Lu8MnZn3 (space group P6_3mc, no. 186) | GGA-PBE | maximum atom-resolved spin moment 1.510 μ_B